First-principles data

We ran r2SCAN on the (1 0 0) face of calcium metaborate(II) (top layer CaO (out of CaO3), then B, 2 O (out of CaO3), B2O2 and CaO3) (remark: The electron affinity lies outside the usual range, so it may be wrong) and found that its outward displacement of the outermost O atoms relative to the slab centre is 0.03 Å and its outward displacement of the outermost Ca atoms relative to the slab centre is -0.24 Å.
We ran r2SCAN on the (0001) face of Ir2 La3 (No. 148) (top layer half a plane of La, then 3 La) and found that its work function is 2.60 eV.
We ran HSE06 on Sn migration by the interstitial mechanism in SiGe (ordered zinc-blende, charge +2) (remark: In r2SCAN, at the highest saddle, a mostly empty level lies below the host's valence edge, so the defect may not quite hold this charge there; At the highest saddle the closed shell isn't the lowest electronic state) and found that its Em (3D) is 1.72 eV.
We ran r2SCAN on the (110) surface of Zr2Ni2Sn (P4/mbm) (ending in 2 Sn over Zr) and found that its work function is 4.65 eV.